Formula & System & Theory & Remark & d(O–Si) [Å] & O–Hf bond length to the adsorbate [Å] \\
\hline
OH-terminated α-cristobalite SiO2(101) bearing 4.9 single Si–OH groups per square nanometer & surface O atom (bonded to Si, and to Hf of the adsorbate; 0.4 Å below the adsorbate-free surface's top heavy atom) beside the adsorbed product of the step O-Hf(C5H5)(NMe2)2* + H2O → O-Hf(C5H5)(NMe2)(OH)* + HNMe2 (earlier: HfCp(NMe2)3 binds at O-H and loses NMe2 as HNMe2), coverage 0.61 per nm² & r2SCAN+rVV10 & the product may have lower forms & 1.60 & 1.98 \\